DFT results

Compound	System	Method	Remark	Result
amorphous form of Ga2O3	Ga atom (bonded to 5 O; 2.44 Å from the defect) at interstitial H (charge +1; as a hydroxyl; nearest metals Ga at 2.4 Å, Ga at 2.5 Å, Ga at 3.0 Å, Ga at 3.3 Å and Ga at 3.4 Å)	r2SCAN meta-GGA	such values missed their lab check; a learned potential made the glass	quadrupole coupling C_Q of ⁷¹Ga 11.8 MHz; field-gradient asymmetry η 0.80
the reaction RhO(EtCp)* → Rh(EtCp)* + O* on Rh(111)	-	harmonic transition-state theory on RPBE//rev-vdW-DF2	-	log10 of the forward rate constant in s⁻¹ (200 °C) 11.7; log10 of the forward rate constant in s⁻¹ (300 °C) 11.9; log10 of the forward rate constant in s⁻¹ (400 °C) 12.1; log10 of the backward rate constant in s⁻¹ (300 °C, per site at unit coverages) 8.7